Calculated properties

WC predicts that a (100) slab of InGaTe₃ (indium gallium telluride) in C2 (19.1 Å thick layer) (remark: doubtful: it includes the strain energy of another functional's geometry) has a surface energy of 0.4 J/m². DFT-PBEsol gives BaInGe in P3m1 a formation energy of -0.5 eV per atom.